Calculated properties

Task: estimate the rev-vdW-DF2 result for a parallel bilayer of CdI2-type PbBr2 midway between AbC AbC and AbC BcA stacking (stacking listed bottom to top, anions in uppercase) (remark: not checked against measurements; sensitive to the choice of valence shells).
Answer: stacking energy relative to AbC AbC 20.72 meV per unit cell and perpendicular distance between facing atomic planes of neighbouring layers 3.138 Å

Q: What does optB86b-vdW give for a bilayer of BiTeCl (Cl-Bi-Te from the bottom) on BiTeCl (Te-Bi-Cl from the bottom) midway between AbC AbC and AbC BcA stacking (stacking listed bottom to top, anions in uppercase) (remark: not checked against measurements; sensitive to the choice of valence shells)?
A: The stacking energy relative to AbC AbC is 22.02 meV per unit cell and the perpendicular distance between facing atomic planes of neighbouring layers is 2.877 Å.

Task: estimate the rev-vdW-DF2 result for PtSSe (S/Pt/Se, bottom to top) atop monolayer SnS2, AbC CaB stacking (stacking order: bottom → top, anions: uppercase, in-plane lattices: strained to match) (remark: not checked against measurements; sensitive to the choice of valence shells).
Answer: stacking energy relative to AbC AbC 106.15 meV per unit cell and perpendicular distance between facing atomic planes of neighbouring layers 3.613 Å